* W3O8 (Pbam): r2SCAN+rVV10//rev-vdW-DF2 (remark: not checked against measurements) harmonic free energy of formation at 200 °C (from solid W and O2 gas at 1 bar) -1.954 eV/atom, harmonic free energy of formation at 300 °C (from solid W and O2 gas at 1 bar) -1.888 eV/atom, harmonic free energy of formation at 400 °C (from solid W and O2 gas at 1 bar) -1.823 eV/atom
* diniobium carbide (Nb2C) (Pnma): RPBE//rev-vdW-DF2 (remark: not checked against measurements) harmonic free energy of formation at 200 °C -0.502 eV/atom, harmonic free energy of formation at 300 °C -0.497 eV/atom, harmonic free energy of formation at 400 °C -0.492 eV/atom
* Hf2Al (I4/mcm): r2SCAN+rVV10//rev-vdW-DF2 (remark: not checked against measurements) harmonic free energy of formation at 200 °C -0.295 eV/atom, harmonic free energy of formation at 300 °C -0.293 eV/atom, harmonic free energy of formation at 400 °C -0.290 eV/atom
* cubic hafnium(IV) nitride: r2SCAN+rVV10//rev-vdW-DF2 (remark: not checked against measurements) harmonic free energy of formation at 200 °C (from solid Hf and N2 gas at 1 bar) -1.620 eV/atom, harmonic free energy of formation at 300 °C (from solid Hf and N2 gas at 1 bar) -1.565 eV/atom, harmonic free energy of formation at 400 °C (from solid Hf and N2 gas at 1 bar) -1.512 eV/atom
* ScF3 (R-3c): r2SCAN+rVV10//rev-vdW-DF2 (remark: not checked against measurements; has imaginary modes; counts from a magnetic state of an element, which rev-vdW-DF2 finds nonmagnetic) harmonic free energy of formation at 200 °C (from solid Sc and F2 gas at 1 bar) -3.986 eV/atom, harmonic free energy of formation at 300 °C (from solid Sc and F2 gas at 1 bar) -3.928 eV/atom, harmonic free energy of formation at 400 °C (from solid Sc and F2 gas at 1 bar) -3.870 eV/atom
* platinum tribromide (PtBr3) (R-3): RPBE//rev-vdW-DF2 (remark: not checked against measurements) harmonic free energy of formation at 200 °C (from solid Pt and Br2 gas at 1 bar) 0.088 eV/atom, harmonic free energy of formation at 300 °C (from solid Pt and Br2 gas at 1 bar) 0.148 eV/atom, harmonic free energy of formation at 400 °C (from solid Pt and Br2 gas at 1 bar) 0.208 eV/atom
* V4Al23 (P63/mmc): optB88-vdW//rev-vdW-DF2 (remark: not checked against measurements) harmonic free energy of formation at 200 °C -0.160 eV/atom, harmonic free energy of formation at 300 °C -0.156 eV/atom, harmonic free energy of formation at 400 °C -0.152 eV/atom
* Pt2Si3 (P63/mmc): r2SCAN+rVV10//rev-vdW-DF2 (remark: not checked against measurements; has imaginary modes) harmonic free energy of formation at 200 °C -0.542 eV/atom, harmonic free energy of formation at 300 °C -0.546 eV/atom, harmonic free energy of formation at 400 °C -0.550 eV/atom
* dicobalt boride (Co2B) (I4/mcm): rev-vdW-DF2 (remark: not checked against measurements) harmonic free energy of formation at 200 °C -0.261 eV/atom, harmonic free energy of formation at 300 °C -0.263 eV/atom, harmonic free energy of formation at 400 °C -0.266 eV/atom
* CuP10 (P-1): rev-vdW-DF2 (remark: not checked against measurements) harmonic free energy of formation at 200 °C (from solid Cu and black phosphorus) -0.049 eV/atom, harmonic free energy of formation at 300 °C (from solid Cu and black phosphorus) -0.048 eV/atom, harmonic free energy of formation at 400 °C (from solid Cu and black phosphorus) -0.047 eV/atom
* boron subphosphide (B6P) (R-3m): r2SCAN+rVV10//rev-vdW-DF2 (remark: not checked against measurements) harmonic free energy of formation at 200 °C (from α-boron and black phosphorus) -0.313 eV/atom, harmonic free energy of formation at 300 °C (from α-boron and black phosphorus) -0.311 eV/atom, harmonic free energy of formation at 400 °C (from α-boron and black phosphorus) -0.309 eV/atom
* ZrI2 (Pmn21): RPBE//rev-vdW-DF2 (remark: not checked against measurements) harmonic free energy of formation at 200 °C (from solid Zr and I2 gas at 1 bar) -0.552 eV/atom, harmonic free energy of formation at 300 °C (from solid Zr and I2 gas at 1 bar) -0.494 eV/atom, harmonic free energy of formation at 400 °C (from solid Zr and I2 gas at 1 bar) -0.436 eV/atom
* copper diphosphide (CuP2) (P21/c): rev-vdW-DF2 (remark: not checked against measurements) harmonic free energy of formation at 200 °C (from solid Cu and black phosphorus) -0.127 eV/atom, harmonic free energy of formation at 300 °C (from solid Cu and black phosphorus) -0.126 eV/atom, harmonic free energy of formation at 400 °C (from solid Cu and black phosphorus) -0.126 eV/atom
* beta-silicon triboride: r2SCAN+rVV10//rev-vdW-DF2 (remark: not checked against measurements) harmonic free energy of formation at 200 °C -0.044 eV/atom, harmonic free energy of formation at 300 °C -0.044 eV/atom, harmonic free energy of formation at 400 °C -0.044 eV/atom
* tungsten tetrachloride (WCl4) (C2/m): RPBE//rev-vdW-DF2 (remark: not checked against measurements; has imaginary modes) harmonic free energy of formation at 200 °C (from solid W and Cl2 gas at 1 bar) -0.411 eV/atom, harmonic free energy of formation at 300 °C (from solid W and Cl2 gas at 1 bar) -0.347 eV/atom, harmonic free energy of formation at 400 °C (from solid W and Cl2 gas at 1 bar) -0.283 eV/atom
* β′-molybdenum trioxide: optB88-vdW//rev-vdW-DF2 (remark: not checked against measurements) harmonic free energy of formation at 200 °C (from solid Mo and O2 gas at 1 bar) -1.805 eV/atom, harmonic free energy of formation at 300 °C (from solid Mo and O2 gas at 1 bar) -1.739 eV/atom, harmonic free energy of formation at 400 °C (from solid Mo and O2 gas at 1 bar) -1.673 eV/atom